DFT results

Task: estimate the ωB97M-V//PBE0-D3(BJ) result for the gas-phase reaction Mo(OiPr)5 → Mo(OiPr)4 + OiPr (remark: not checked against measurements; a ground state's spin is unsure).
Answer: bond dissociation enthalpy at 298 K 301.4 kJ/mol, Gibbs energy of reaction at 298 K and 1 bar 239 kJ/mol, Gibbs energy of reaction at 500 K and 1 bar 196 kJ/mol and Gibbs energy of reaction at 700 K and 1 bar 153 kJ/mol

Task: estimate the RPBE result for As migration by the vacancy mechanism in rock-salt TiN (space group Fm-3m) (path: the lowest for long-range travel, on N's site, paired with a vacancy of N) (remark: not checked against measurements).
Answer: migration barrier 3.12 eV

Q: What does r²SCAN on r²SCAN+rVV10 geometries give for a C atom (bonded to 3 H and C; one of 3 alike) of intact adsorbed AlEt3 on hydroxylated monoclinic HfO2(-111), with 2.3 terminal OH and 2.3 bridging OH per nm² (coverage 0.76 per nm²) (remark: a bond of the surface opens)?
A: The Bader charge of C (ground state) is 0.00 e, the Bader charge of C (with the core hole, counting its charge) is -1.08 e, the adsorbate's gain of Bader electrons with the core hole (which overstates the charge transfer) is 0.11 and the range of the initial-state C 1s shifts over the like atoms (highest less lowest) is 0.36 eV.

Q: What does DD-r²SCAN give for Si on Ga's site next to a vacancy of O in InGaZnO4 (space group P2/m) (with its cations ordered, on the O site with 1 Ga + 3 In neighbours at a mean 2.15 Å, net spin 0 μB at charge +3 and 1 μB at charge +2) (remark: one charge is never the lowest (negative U); the pair isn't bound at some charges; such values missed their lab check)?
A: The relaxation energy (charge +3, from the geometry of charge +2) is 1.07 eV, the Huang Rhys factor (charge +3, from the geometry of charge +2) is 41, the effective phonon energy (charge +3, along the +3/+2 configuration coordinate) is 22 meV, the effective phonon energy (charge +2, along the +3/+2 configuration coordinate) is 20 meV and the emission width at 0 K (hole capture at charge +2) is 0.46 eV.